First-principles data

We ran hybrid DFT (HSE06) on a neutral Rh vacancy in RhPd3Ge4 (Pm) (32-atom cell, from the pure elements) (remark: doubtful: it includes the strain energy of another functional's geometry) and found that its formation energy E$_{f}$ is 2.38 eV.
When the SrAu$_{2}$ZnSn(100) surface (I$\bar{4}$m2) (d$_{slab}$ = 6.6 Å) is calculated with SG4 (remark: doubtful: it includes the strain energy of another functional's geometry), the E$_{surf}$ is 0.87 J/m^2.
When K5PdO2I (P4/mmm) is calculated with PBE0, the calculated maximum bandgap in the neighbourhood of the Fermi energy is 2.327 eV and the calculated energy gap between occupied and unoccupied states is 2.327 eV.
We ran hybrid DFT (HSE06) on CsRbNbVN$_{4}$ (F$\bar{4}$3m) and found that its enthalpy of formation is -0.86 eV per atom.
When the In$_{3}$GaAsSb$_{3}$(11$\bar{2}$0) surface (R3m) (d$_{slab}$ = 8.9 Å) is calculated with DFT (r2SCAN), the electron affinity χ is 3.85 eV.
When the (001) surface of LaRh4Sn6 (I-42m) (4.8 Å film) is calculated with hybrid DFT (HSE06) (remark: doubtful: it includes the strain energy of another functional's geometry), the E$_{surf}$ is 1.13 J/m^2.
We ran hybrid DFT (HSE06) on neutral interstitial Te ($\mathrm{Te_{i}}$) in GeBi$_{2}$Sb$_{2}$Te$_{7}$ (P$\bar{3}$m1) (36 atoms per supercell, pure elements as reference) (remark: doubtful: it includes the strain energy of another functional's geometry) and found that its formation energy E$_{f}$ is 1.38 eV.
We ran r2SCAN-L on RhSn$_{4}$ (Ccce) and found that its density of states within about 0.2 eV of the Fermi energy is 0.361 states/eV per atom.